With GGA-PBEsol, we obtain for LiCaAgAl (#216) (pressure: 7.5 GPa) a DOS near E_F (about ±0.2 eV) of 0.533 states/eV per atom and a mean Fermi speed of 4.629 10⁵ m/s.